Calculated properties

1. TeS2 in R-3m, No. 166: HSE06+D3 (remark: doubtful: two programs disagree under rev-vdW-DF2) energy relative to the C2 structure 122.8 meV/atom
2. TeSe2 in R-3m: r2SCAN (remark: doubtful: it includes the strain energy of another functional's geometry) energy relative to the C2 structure 20.93 meV/atom